Calculated properties

Li2TcI6 (C2/m), transition: Néel by PBE force theorem, mean field => T_N (MFA, magnetic force theorem) 78 K
nickel oxide (P6₃/mmc), transition: Néel by PBE force theorem, mean field => T_N (MFA, magnetic force theorem) 795 K
Ti₂Mn₄Au₃ (P4/nmm), transition: Néel by PBE force theorem, mean field => T_N (MFA, magnetic force theorem) 1652 K
CsFe2TeSe2 (Cmcm), transition: Néel by PBE force theorem, mean field => T_N (MFA, magnetic force theorem) 1689 K